Computed values

CH3C(N)NC(CH2)CH2O on Cu(111) / rev-vdW-DF2 / shortest bond from adsorbate O to surface Cu 2.00 Å / shortest bond from adsorbate N to surface Cu 1.94 Å / longest C-C bond length within the adsorbate 1.52 Å / C-O bond length within the adsorbate 1.43 Å / longest C-N bond length within the adsorbate 1.41 Å